Task: estimate the r²SCAN result for cubic BN (F-43m) doped with Si on 1.56% of the B sites (1.3×10²¹ cm⁻³) (periodic arrangement of neutral dopant atoms, cell size and shape as in the undoped r2SCAN bulk) (remark: not checked against measurements).
Answer: spin-orbit-induced change in the band-filling energy EF − Ec of the undoped host at equivalent rigid-band electron doping 0.000 eV

Q: What does r²SCAN give for cubic BN (F-43m) doped with Se on 6.25% of the N sites (5.3×10²¹ cm⁻³) (periodic arrangement of neutral dopant atoms, cell size and shape as in the undoped r2SCAN bulk) (remark: not checked against measurements)?
A: The spin-orbit-induced change in the band-filling energy EF − Ec of the undoped host at equivalent rigid-band electron doping is 0.000 eV.